{"compound": "NaBa₃SbO₆", "space_group": "R3̄c, no. 167", "method": "r²SCAN", "effective mass of holes in the a–b plane [m0]": 4.0, "hole mass parallel to the c-axis [m0]": 2.5}
{"compound": "Ba₈Te₄Se₃S", "space_group": "R3̄m, no. 166", "method": "r2SCAN+rVV10", "effective mass of holes in the a–b plane [m0]": 0.71, "hole mass parallel to the c-axis [m0]": 1.1}
{"compound": "RbV2AsO8", "space_group": "P-3", "method": "r²SCAN", "effective mass of holes in the a–b plane [m0]": 8.7, "hole mass parallel to the c-axis [m0]": 4.3}
{"compound": "La₂MgHfO₆", "space_group": "R3̄, no. 148", "method": "r²SCAN", "effective mass of holes in the a–b plane [m0]": 2.9, "hole mass parallel to the c-axis [m0]": 0.79}
{"compound": "C₈H₉NOS", "space_group": "P1̄, no. 2", "method": "r2SCAN+rVV10", "hole effective mass at 8° from the c axis [m0]": 1.8, "effective mass of holes at 11° to the ac-plane normal [m0]": 9.0, "valence-band hole effective mass at an angle of 13° to a [m0]": 16}
{"compound": "YMg₂Cr₃S₈", "space_group": "R3̄m, no. 166", "method": "r²SCAN", "effective mass of holes in the a–b plane [m0]": 3.9, "hole mass parallel to the c-axis [m0]": 3.8}
{"compound": "KBOF₂", "space_group": "P2₁/c, no. 14", "method": "r²SCAN", "hole effective mass at 6° from the normal to the ab plane [m0]": 36}
{"compound": "RbLiSnAs₂", "space_group": "C2/m, no. 12", "method": "r2SCAN+rVV10", "b-axis hole effective mass [m0]": 0.33, "effective mass of holes in the a direction [m0]": 3.8}